Calculated properties

Formula & Case & Functional & Remark & Result \\
\hline
amorphous SiO$_{2}$ surface bearing 4.1 OH per square nanometre & etch step (*O)2SiF2 + HF(g) → (*O)SiF3 + *OH (HF breaking the Si-O back bond; once the site has reacted with 1 HF), four-coordinate silicon site, initial bond distances 1.57 and 1.57 Å to fluorine, 1.61 and 1.61 Å to oxygen, 1.45 nm² cell & transition-state theory on rev-vdW-DF2//r2SCAN+rVV10 & r2SCAN+rVV10 missed its lab check on barriers; one patch of a glass that a learned potential made; one site of one small amorphous model; the surface is metastable, as it has a lower form & log10 of the gas-surface reaction rate per open site in s⁻¹ at 1 Torr and 250 °C, gas phase as the initial state -4.9; log10 of the gas-surface reaction rate per open site in s⁻¹ at 1 Torr and 600 °C, gas phase as the initial state -2.0; log10 of the rate coefficient in s⁻¹ for crossing the activation barrier from the adsorbed state, 25 °C -10.9; log10 of the rate coefficient in s⁻¹ for crossing the activation barrier from the adsorbed state, 250 °C -0.9; log10 of the rate coefficient in s⁻¹ for crossing the activation barrier from the adsorbed state, 600 °C 4.5 \\
Si(100)-(2×1) slab, one OH plus one H per dimer, every OH on the same row side & etch step (*Si)2(*SiH)Si(OH) + HCl(g) → (*Si)2(*SiH)SiCl + H2O(g) (HCl replacing OH), lateral cell area of 1.18 nm² & transition-state theory on r2SCAN+rVV10 & this method missed its lab check on barriers & log10 of the gas-surface reaction rate per open site in s⁻¹ at 1 Torr and 25 °C, gas phase as the initial state -1.3; log10 of the gas-surface reaction rate per open site in s⁻¹ at 1 Torr and 250 °C, gas phase as the initial state 0.1; log10 of the gas-surface reaction rate per open site in s⁻¹ at 1 Torr and 600 °C, gas phase as the initial state 1.0; log10 of the rate coefficient in s⁻¹ for crossing the activation barrier from the adsorbed state, 25 °C 0.7; log10 of the rate coefficient in s⁻¹ for crossing the activation barrier from the adsorbed state, 250 °C 5.7; log10 of the rate coefficient in s⁻¹ for crossing the activation barrier from the adsorbed state, 600 °C 8.3 \\